First-principles data

r2SCAN+rVV10 predicts that tetragonal Ba₂GeBi₅ [I4mm, #107] has an ω_p of 3.28 eV, an rms electron group velocity at E_F of 4.70 ×10⁵ m/s, a bulk resistivity × electron mean free path of 23.9 ×10⁻¹⁶ Ω m², a minimum plasma frequency of 1.70 eV, a Drude plasma energy (maximum over directions) of 3.83 eV and a ρλ along the most favorable axis of 18.0 ×10⁻¹⁶ Ω m².
r²SCAN gives rhombohedral Zr₂SbS [R3m, #160] a Fermi-level DOS including spin-orbit effects of 0.59 per eV per atom.
r2SCAN+rVV10 predicts that rhombohedral GdHIF [R-3m, #166] has an electric field gradient V_zz at F of 1.34 ×10²¹ V/m² and an EFG asymmetry parameter η at the F site of 0.00.
r²SCAN gives the 121Sb Mössbauer effect in trigonal FrV₂SbO₈ [P-3, #147] a Sb IS vs. InSb of 9.09 mm/s, a Sb quadrupole coupling constant of 0.11 mm/s, an electric field gradient V_zz at Sb of -0.24 ×10²¹ V/m² and an EFG asymmetry parameter η at the Sb site of 0.00.
r²SCAN predicts that orthorhombic ordered LaIn₁.₅Ga₀.₅ [Pmm2, #25] has an electric field gradient V_zz at Ga of -1.48 ×10²¹ V/m², an EFG asymmetry parameter η at the Ga site of 0.63, an absolute value of the nuclear quadrupole coupling constant of gallium of 6.11 MHz and a Ga NQR frequency ν_NQR (highest line) of 3.25 MHz.
r2SCAN+rVV10 predicts that rhombohedral ordered Cs₀.₅Li₀.₅BCl₄ [R-3, #148] has an average Bader volume per Cs atom of 34.4 Å^3, an average Bader volume per Li atom of 3.9 Å^3, an average Bader volume per B atom of 2.5 Å^3 and an average Bader volume per Cl atom of 29.4 Å^3.
r2SCAN+U gives monoclinic Sr₂Ti₆O₁₃ [C2/m, #12] an average Bader volume per Sr atom of 17.7 Å^3, an average Bader volume per Ti atom of 7.2 Å^3 and an average Bader volume per O atom of 13.8 Å^3.
r2SCAN+rVV10 predicts that Tl3USb3S8 [R-3m] has a convex hull distance ΔE_hull of 52 meV atom⁻¹, an atomisation energy per atom of 3.71 eV/atom, a ρ_calc of 6.00 g/cm3 and a formation energy with SOC of -0.607 eV/atom.